DFT results

In2Al (space group Fddd), neutral point defect Al_{i}, In-rich environment, 36 atoms per supercell; r2SCAN+D3(BJ)-ATM+SOC (remark: doubtful: it includes the strain energy of another functional's geometry); defect formation energy: 0.0 eV
LaYPt2 (space group Amm2); PET-OMAD-S (machine-learned potential); bulk elastic modulus: 92 GPa